## α-cristobalite SiO2(101) slab with 4.9 single Si–OH groups per square nanometer of surface, reaction O-WF3(OH)2* + H2O → O-WF2(OH)3* + HF (co-reactant's ligand exchange; following O-H* + WF6 → O-WF5* + HF and then O-WF5* + H2O → O-WF4(OH)* + HF and then O-WF4(OH)* + H2O → O-WF3(OH)2* + HF; the grafted W is bonded to one O of the surface), in-plane supercell area of 1.63 nm²
r²SCAN+rVV10 results
remark: this method missed its lab check on barriers; a higher saddle may lie on the way
activation barrier (from the adsorbed state): 1.04 eV
transition-state energy (relative to the separated reactants): 0.20 eV
reverse barrier (from the adsorbed products): 0.42 eV
overall barrier (largest rise from any state to a later one, desorption included): 1.23 eV